First-principles data

With WC, we obtain for Ag2InBSe4 in I-4, No. 82 a hole effective mass (harmonic mean over directions) of 0.653 m₀. Calculations on Zn5S2SeTe2 in Cm (-2% biaxial strain in the (001) plane) with DFT (PBEsol) yield an E_strained − E_unstrained of 5.744 meV/atom and a mean in-plane normal stress in the tension-positive convention of -2.032 GPa. With rVV10, we obtain for BiSbAlS4Br in Cm, No. 8 (remark: without LO-TO splitting) an ω_max(Γ) of 336 cm^-1. Calculations on SrCaAgBi in F-43m, No. 216 with DFT (r2SCAN) yield a volume of 30.1 Å³ per atom. With PET-MAD-S 1.6 (machine-learned potential), we obtain for HfTaTi2N4 in Pmm2 a bulk modulus B of 238 GPa. Calculations on BaGa2H6 in R3m, No. 160 with rVV10 (remark: doubtful) yield a hole effective mass (harmonic mean over directions) of 1.042 m₀. Calculations on Cu ((110)-plane biaxial strain: +1.5%) with DFT (r2SCAN) yield a total EPC strength λ of 0.132 and a conduction-electron mean free path at 300 K of 38.71 nm. Experimentally, unstrained Cu (Fm-3m) has an electron–phonon coupling constant of 0.08 (femtosecond pump-probe reflectivity). Calculations on V2W in I4/mmm, No. 139 (lattice parameters set to Nb2W values) with DFT (r2SCAN) yield an average nearest-neighbor distance ⟨dNN⟩ of 2.779 Å and an average distance from the V site to its 14 nearest neighbors of 3.011 Å.